Calculations on Hf$_{2}$Ir$_{3}$Zn$_{2}$ (space group C2/m) with DFT-r2SCAN yield a resistivity times mean free path along worst axis of 20.1 ×10⁻¹⁶ Ω m². With r²SCAN+rVV10, we obtain for C$_{14}$H$_{20}$N$_{6}$O$_{8}$S$_{2}$Zn (space group P$\bar{1}$) an electrons per atom (filled shells, Zn 3d) of 10, a band centre from the valence band top (filled shells, Zn 3d) of -4.68 eV, an electrons per atom (filled shells, C 2p) of 2.5, a band centre from the valence band top (filled shells, C 2p) of -5.70 eV, an electrons per atom (filled shells, O 2p) of 4.8 and a band centre from the valence band top (filled shells, O 2p) of -5.12 eV. With DFT-r2SCAN, we obtain for Ba$_{2}$Pt$_{6}$GaSn (space group C2/m) a bulk modulus of 96 GPa. Calculations on Ta$_{2}$Mn$_{3}$Fe (space group R$\bar{3}$m) with DFT-r2SCAN yield a bulk modulus of 175 GPa. With r²SCAN+rVV10, we obtain for Y$_{6}$RuTe$_{5}$ (space group C2/m) a states at the Fermi level of 0.39 per eV per atom. With r²SCAN+rVV10, we obtain for Ni$_{2}$PdSe$_{6}$ (space group C2/m) (remark: metallic, and in good metals electrons carry most of the heat) a bulk over shear modulus of 2.26, a longitudinal sound speed of 3.78 km/s, a transverse sound speed of 1.99 km/s, a mean sound speed of 2.23 km/s, a Debye temperature of 250 K and a minimum lattice thermal conductivity of 0.61 W/(m K). With r²SCAN + SOC, we obtain for Rb2NaCrF6 (space group Fm-3m) a spin magnetisation of 0.24 T. Calculations on CuCd$_{2}$F$_{8}$ (space group C2/m) with DFT-r2SCAN yield an electron density of states mass of 15 m_e, an effective density of conduction states at 300 K of 1.5e+21 per cm³, a distance to the next conduction band of its spin of 0.61 eV, a hole mass of 3.6 m_e, a hole density of states mass of 14 m_e and an effective density of valence states at 300 K of 1.3e+21 per cm³. Calculations on Sr$_{6}$Sb$_{2}$O$_{11}$ (space group P1) with DFT-r2SCAN yield a hole mass (at 9° from a) of 2.2 m_e and a hole mass (at 10° from the normal to the ac plane) of 5.9 m_e. With DFT-HSE06, we obtain for Pb$_{2}$IBrF$_{2}$ (space group P4mm) a calculated band gap of 3.00 eV. Calculations on Hf$_{4}$MoIn$_{3}$ (space group P4/mmm) with DFT-r2SCAN yield a states at Fermi level with spin-orbit coupling of 0.68 per eV per atom. With r²SCAN+rVV10, we obtain for Ca2AuBi (space group P4/mmm) a states at the Fermi level per eV per atom of its element (Ca 3d) of 0.18, a states at the Fermi level per eV per atom of its element (Au 5d) of 0.017, a states at the Fermi level per eV per atom of its element (Bi 6s) of 0.014 and a states at the Fermi level per eV per atom of its element (Bi 6p) of 0.32. With DFT-r2SCAN, we obtain for BaZn$_{2}$GaP (space group I4mm) a quadrupole coupling size (Zn) of 11.7 MHz, a highest NQR line (Zn) of 3.19 MHz, a field gradient Vzz (Ga) of 5.50 ×10²¹ V/m², a field gradient's asymmetry (Ga) of 0.00, a quadrupole coupling size (Ga) of 22.7 MHz and a highest NQR line (Ga) of 11.4 MHz. Calculations on Tl(NH3)2Cl (space group C2/c) with DFT-r2SCAN yield a r2SCAN gap without the coupling of 3.83 eV. With r²SCAN+rVV10, we obtain for BaSrAuAl (space group R3m) an electrons per atom (filled shells, Ba 5p) of 6.0, a band centre from the Fermi level (filled shells, Ba 5p) of -14.25 eV, an electrons per atom (filled shells, Au 5d) of 9.7, a band centre from the Fermi level (filled shells, Au 5d) of -5.01 eV, an electrons per atom (filled shells, Al 3p) of 2.9 and a band centre from the Fermi level (filled shells, Al 3p) of -1.97 eV. With DFT-r2SCAN, we obtain for AgTeSe$_{2}$ (space group I4/mmm) an electrons per atom (filled shells, Se 4p) of 4.3 and a band centre from the Fermi level (filled shells, Se 4p) of -3.41 eV.